* Al1 Pd5 Pt2 (#55), neutral platinum vacancy (V_Pt), 32-atom supercell, referenced to the pure elements: rVV10 (remark: doubtful: it includes the strain energy of another functional's geometry) formation energy E_f 0.87 eV